Computed values

[PBEsol] Cu2HgSiSe2Te2 [No. 42]: bulk modulus K = 61 GPa
[WC] SnSi5 (tin silicide) [No. 44]: calculated band-gap energy = 0.2 eV